Calculated properties

| Crystal | Space group | Method | Density of states within about 0.2 eV of the Fermi level [states/eV per atom] |
|---|---|---|---|
| orthorhombic zirconium disilicide (ZrSi2) | No. 70 | LDA | 0.340 |